a Si dangling bond (backed by three C) near the interface of Al2O3 on 4H-SiC(0001), 0.9 Å into the 4H-SiC from interface 1, the Si face, (0001), of 4H-SiC against Al2O3, total charge +1, reaction: among the atoms of Si-H + H in a bond of the channel, a step that breaks C-H, Si-H and Al-O and forms O-H by HISS (remark: one path at one site in one model; an end point may not be fully relaxed; the path dips below its end; not checked against measurements) -> energy of the final state relative to the neutral dangling bond alone, H2 in the gas and a hole at the valence edge of 4H-SiC -3.15 eV